{"compound": "Ba₃Zr₂PbO₉", "space_group": "P-3m1", "system": "(0001) plane strained biaxially by -2.25%, remaining dimensions unchanged", "method": "B1WC", "calculated VBM–CBM gap [eV]": 4.78}
{"compound": "SrGa₄O₇", "space_group": "C2/c", "system": "uniaxial strain ε = +1.6% along [001]", "method": "PBEsol", "calculated VBM–CBM gap [eV]": 2.61}